Computed values

compound; symmetry; functional; result
Rb2BO2(OH); Pnma; r²SCAN; "minimum hydrogen–oxygen bond distance d_min 1.00 Å; minimum boron–oxygen bond distance d_min 1.35 Å; minimum rubidium–oxygen bond distance d_min 2.72 Å"
ScPd2In3; Pmc21; r²SCAN; "L* (CIELAB colour) 84; CIE a* 0.00; b* value 2; colour coordinate C* (CIELAB) 2"